## Nb₄Se₇S (space group P3m1, #156)
r2SCAN-L results
remark: doubtful: it includes the strain energy of another functional's geometry
energy of mixing from NbSe2 and NbS2 in the P-3m1 structure: 0.106 meV/atom